Simulation summary

1. trigonal SnSi₄C₅ (space group P3m1), -1% uniaxial strain along [0001]: DFT-PBE volume 11.6 Å³/atom
2. monoclinic CsYCd₈ (space group C2/m): DFT-PBE mean distance from the Cd site to its first shell of neighbours 3.099 Å
3. cubic AuAl₃ (space group Fm3̄m), on the lattice of AuGa3: DFT-PBEsol (remark: doubtful) density of states within about 0.2 eV of the Fermi level 0.344 states/eV per atom
4. tetragonal SrPbTi₂O₆ (space group I4mm), -1.5% uniaxial strain along [001]: DFT-PBE theoretical smallest direct gap 2.006 eV